First-principles data

KGdTe2 (R-3m) by r2SCAN+rVV10 -> centroid of the K-projected phonon DOS 115 cm^-1, centroid of the Gd-projected phonon DOS 94 cm^-1, centroid of the Te-projected phonon DOS 94 cm^-1
Zn2SiO5 (#44) by r²SCAN -> centroid of the Zn-projected phonon DOS 188 cm^-1, centroid of the Si-projected phonon DOS 597 cm^-1, centroid of the O-projected phonon DOS 484 cm^-1
Sn2BaO3 (#5) by r²SCAN -> centroid of the Ba-projected phonon DOS 94 cm^-1, centroid of the Sn-projected phonon DOS 141 cm^-1, centroid of the O-projected phonon DOS 365 cm^-1
ZrNb(PO4)3 (R3c) by r²SCAN -> centroid of the Zr-projected phonon DOS 239 cm^-1, centroid of the Nb-projected phonon DOS 268 cm^-1, centroid of the P-projected phonon DOS 652 cm^-1, centroid of the O-projected phonon DOS 503 cm^-1
FeScIrO6 (P-31c) by r2SCAN+U -> centroid of the Fe-projected phonon DOS 195 cm^-1, centroid of the Sc-projected phonon DOS 264 cm^-1, centroid of the Ir-projected phonon DOS 196 cm^-1, centroid of the O-projected phonon DOS 449 cm^-1
Ga4Sb3As (I-42m) by r2SCAN+rVV10 -> centroid of the Ga-projected phonon DOS 167 cm^-1, centroid of the Sb-projected phonon DOS 133 cm^-1, centroid of the As-projected phonon DOS 178 cm^-1
K2CN2 (C2/m) by r²SCAN -> centroid of the K-projected phonon DOS 127 cm^-1, centroid of the C-projected phonon DOS 844 cm^-1, centroid of the N-projected phonon DOS 498 cm^-1
La3SbO4Cl4 (#25) by r²SCAN -> centroid of the La-projected phonon DOS 132 cm^-1, centroid of the Sb-projected phonon DOS 147 cm^-1, centroid of the O-projected phonon DOS 376 cm^-1, centroid of the Cl-projected phonon DOS 160 cm^-1
MoZrGe (#62) by r²SCAN -> centroid of the Zr-projected phonon DOS 175 cm^-1, centroid of the Mo-projected phonon DOS 189 cm^-1, centroid of the Ge-projected phonon DOS 208 cm^-1
MgSrP2O7 (#14) by r²SCAN -> centroid of the Sr-projected phonon DOS 130 cm^-1, centroid of the Mg-projected phonon DOS 322 cm^-1, centroid of the P-projected phonon DOS 648 cm^-1, centroid of the O-projected phonon DOS 520 cm^-1
TmLiKF5 (#14) by r²SCAN -> centroid of the K-projected phonon DOS 148 cm^-1, centroid of the Li-projected phonon DOS 418 cm^-1, centroid of the Tm-projected phonon DOS 145 cm^-1, centroid of the F-projected phonon DOS 282 cm^-1
CuAlTeS (Cc) by r²SCAN -> centroid of the Cu-projected phonon DOS 116 cm^-1, centroid of the Al-projected phonon DOS 298 cm^-1, centroid of the Te-projected phonon DOS 121 cm^-1, centroid of the S-projected phonon DOS 266 cm^-1
Cu2SnSeS2 (Cmc21) by r²SCAN -> centroid of the Cu-projected phonon DOS 112 cm^-1, centroid of the Sn-projected phonon DOS 132 cm^-1, centroid of the Se-projected phonon DOS 144 cm^-1, centroid of the S-projected phonon DOS 259 cm^-1
Fe4OF6 (#137) by r2SCAN+U -> centroid of the Fe-projected phonon DOS 195 cm^-1, centroid of the O-projected phonon DOS 426 cm^-1, centroid of the F-projected phonon DOS 276 cm^-1
Mg2SeBr2 (R-3m) by r2SCAN+rVV10 -> centroid of the Mg-projected phonon DOS 215 cm^-1, centroid of the Se-projected phonon DOS 138 cm^-1, centroid of the Br-projected phonon DOS 111 cm^-1
Cr(SO4)F (P-1) by r2SCAN+U -> centroid of the Cr-projected phonon DOS 320 cm^-1, centroid of the S-projected phonon DOS 695 cm^-1, centroid of the O-projected phonon DOS 536 cm^-1, centroid of the F-projected phonon DOS 340 cm^-1
MoCa3O6 (#148) by r²SCAN -> centroid of the Ca-projected phonon DOS 235 cm^-1, centroid of the Mo-projected phonon DOS 258 cm^-1, centroid of the O-projected phonon DOS 415 cm^-1
IrScCaO6 (#163) by r²SCAN -> centroid of the Ca-projected phonon DOS 194 cm^-1, centroid of the Sc-projected phonon DOS 237 cm^-1, centroid of the Ir-projected phonon DOS 194 cm^-1, centroid of the O-projected phonon DOS 425 cm^-1
Sr6TaO8 (Fm-3m) by r²SCAN -> centroid of the Sr-projected phonon DOS 130 cm^-1, centroid of the Ta-projected phonon DOS 166 cm^-1, centroid of the O-projected phonon DOS 339 cm^-1
AuAgSe (#4) by r2SCAN+rVV10 -> first moment of the normalized phonon density of states 107 cm^-1, θ_D (from mean phonon frequency) 205 K, largest phonon band gap 6 cm^-1, vibrational zero-point energy 19.9 meV per atom, c_v at 298 K 0.189 J/(g K)
Ga5Sc3O12 (#230) by r²SCAN -> centroid of the Sc-projected phonon DOS 227 cm^-1, centroid of the Ga-projected phonon DOS 255 cm^-1, centroid of the O-projected phonon DOS 463 cm^-1
Ir5CrSc2B2 (#127) by r²SCAN -> centroid of the Sc-projected phonon DOS 232 cm^-1, centroid of the Cr-projected phonon DOS 243 cm^-1, centroid of the Ir-projected phonon DOS 136 cm^-1, centroid of the B-projected phonon DOS 509 cm^-1
Os2Cd2O7 (#227) by r²SCAN -> centroid of the Cd-projected phonon DOS 114 cm^-1, centroid of the Os-projected phonon DOS 200 cm^-1, centroid of the O-projected phonon DOS 430 cm^-1
CsCdN3O6 (#146) by r²SCAN -> centroid of the Cs-projected phonon DOS 66 cm^-1, centroid of the Cd-projected phonon DOS 105 cm^-1, centroid of the N-projected phonon DOS 710 cm^-1, centroid of the O-projected phonon DOS 424 cm^-1
Bi2NdO4Cl (#123) by r²SCAN -> centroid of the Nd-projected phonon DOS 142 cm^-1, centroid of the Bi-projected phonon DOS 111 cm^-1, centroid of the O-projected phonon DOS 384 cm^-1, centroid of the Cl-projected phonon DOS 108 cm^-1
Rb2NaVOF5 (I4mm) by r2SCAN+U -> centroid of the Rb-projected phonon DOS 91 cm^-1, centroid of the Na-projected phonon DOS 206 cm^-1, centroid of the V-projected phonon DOS 353 cm^-1, centroid of the O-projected phonon DOS 426 cm^-1, centroid of the F-projected phonon DOS 265 cm^-1
Cr4AlCuS8 (#216) by r²SCAN -> centroid of the Cu-projected phonon DOS 129 cm^-1, centroid of the Al-projected phonon DOS 321 cm^-1, centroid of the Cr-projected phonon DOS 236 cm^-1, centroid of the S-projected phonon DOS 280 cm^-1
Ba2LuBiO6 (R-3) by r²SCAN -> centroid of the Ba-projected phonon DOS 96 cm^-1, centroid of the Lu-projected phonon DOS 144 cm^-1, centroid of the Bi-projected phonon DOS 171 cm^-1, centroid of the O-projected phonon DOS 351 cm^-1
Rh2Se3O9 (#176) by r²SCAN -> centroid of the Rh-projected phonon DOS 244 cm^-1, centroid of the Se-projected phonon DOS 259 cm^-1, centroid of the O-projected phonon DOS 452 cm^-1
LiSi2B (#137) by r²SCAN -> centroid of the Li-projected phonon DOS 314 cm^-1, centroid of the Si-projected phonon DOS 336 cm^-1, centroid of the B-projected phonon DOS 595 cm^-1
PtLaSbO6 (#149) by r²SCAN -> centroid of the La-projected phonon DOS 121 cm^-1, centroid of the Pt-projected phonon DOS 200 cm^-1, centroid of the Sb-projected phonon DOS 238 cm^-1, centroid of the O-projected phonon DOS 457 cm^-1
HoCsSiS4 (#19) by r2SCAN+rVV10 -> centroid of the Cs-projected phonon DOS 56 cm^-1, centroid of the Ho-projected phonon DOS 100 cm^-1, centroid of the Si-projected phonon DOS 404 cm^-1, centroid of the S-projected phonon DOS 247 cm^-1